Simulation summary

When IrSiTe in P21/c is calculated with HSE06, the calculated band-gap energy is 1.55 eV.
We ran HSE06 on a (110)-oriented Hf2 Ir1 Mn1 surface in P4/mmm (t_film = 6.7 Å) and found that its calculated band-gap energy is 0.00 eV.
We ran LDA on the (110) surface of NbP2 in C2/m (12.0 Å film) and found that its calculated band-gap energy is 0.00 eV.
We ran rVV10 on a sheet of InGa3Se4 in Cm (1 layer) and found that its calculated band-gap energy is 1.44 eV.